formula & symmetry & theory & result \\
\hline
AgF$_6$Ra$_2$ & Cmce & r2SCAN meta-GGA & Bader volume averaged over Ag sites 14.9 Å³; Bader volume averaged over Ra sites 27.3 Å³; Bader volume averaged over F sites 14.4 Å³ \\
BaLa2ZnS5 & I4/mcm & r2SCAN meta-GGA & Bader volume averaged over Ba sites 26.7 Å³; Bader volume averaged over La sites 20.4 Å³; Bader volume averaged over Zn sites 12.4 Å³; Bader volume averaged over S sites 27.9 Å³ \\
Ba4InSbO8 & Cmmm & r2SCAN meta-GGA & Bader volume averaged over Ba sites 23.9 Å³; Bader volume averaged over In sites 11.2 Å³; Bader volume averaged over Sb sites 8.8 Å³; Bader volume averaged over O sites 14.6 Å³ \\
AsRhSe & Pca2$_1$ & r2SCAN meta-GGA & Bader volume averaged over Rh sites 16.1 Å³; Bader volume averaged over As sites 17.2 Å³; Bader volume averaged over Se sites 19.9 Å³ \\
UCm2N4 & Pbam & r2SCAN meta-GGA & Bader volume averaged over U sites 15.1 Å³; average QTAIM atomic volume of Cm 17.6 Å³; Bader volume averaged over N sites 13.6 Å³ \\
Cs$_3$GaP$_2$ & P2$_1$/c & r2SCAN+rVV10 & Bader volume averaged over Cs sites 39.9 Å³; Bader volume averaged over Ga sites 18.8 Å³; Bader volume averaged over P sites 41.2 Å³ \\
Rb3Y2InS6 & C2/m & r2SCAN+rVV10 & Bader volume averaged over Rb sites 26.9 Å³; Bader volume averaged over Y sites 14.6 Å³; Bader volume averaged over In sites 15.8 Å³; Bader volume averaged over S sites 31.9 Å³ \\
In$_3$Sc$_2$Sr & P4/mmm & r2SCAN meta-GGA & Bader volume averaged over Sr sites 21.0 Å³; Bader volume averaged over Sc sites 13.7 Å³; Bader volume averaged over In sites 34.9 Å³ \\
F$_8$Na$_2$NiPd & Cmmm & r2SCAN+U & Bader volume averaged over Na sites 7.8 Å³; Bader volume averaged over Ni sites 10.0 Å³; Bader volume averaged over Pd sites 10.5 Å³; Bader volume averaged over F sites 15.2 Å³ \\
CsCu$_3$Er$_2$S$_5$ & Cmcm & r2SCAN meta-GGA & Bader volume averaged over Cs sites 31.9 Å³; Bader volume averaged over Er sites 14.4 Å³; Bader volume averaged over Cu sites 13.9 Å³; Bader volume averaged over S sites 25.2 Å³ \\
CaSe$_3$Sn & R$\bar{3}$ & r2SCAN+rVV10 & Bader volume averaged over Ca sites 14.2 Å³; Bader volume averaged over Sn sites 17.1 Å³; Bader volume averaged over Se sites 35.2 Å³ \\
niningerite (MgS) & - & r2SCAN meta-GGA & Bader volume averaged over Mg sites 5.6 Å³; Bader volume averaged over S sites 29.6 Å³ \\